Simulation summary

Crystal & System & Method & Remark & Core-level Ir 4f7/2 binding energy (from the Fermi level, calibrated to one measured line) [eV] & Core-level Ir 4f7/2 binding-energy shift (relative to the substrate's own line) [eV] \\
\hline
bare Ir(111) & surface Ir atom (bonded to 9 Ir, and to Al of the adsorbate; level with the adsorbate-free surface's top heavy atom) beside intact adsorbed AlMe2(OiPr), coverage 0.98 per nm² & RPBE ΔSCF on r²SCAN+rVV10 geometries & its lab check passed, but had no case like this; partly dissociated, with a bond stretched by over 18% & 60.29 & -0.51 \\